{"compound": "Ga3P2As", "space_group": "#156", "system": "biaxially strained by +1.6% in the (0001) plane", "method": "GLLB-SC", "calculated band gap [eV]": 1.77}